First-principles data

BLYP run on N2 Ta1 Ti1 (space group P6̄m2, #187) (remark: doubtful: it includes the strain energy of another functional's geometry) finished: energy measured from that of the Imm2 ordering with an unlike-pair fraction of 62% = -13.96 meV/atom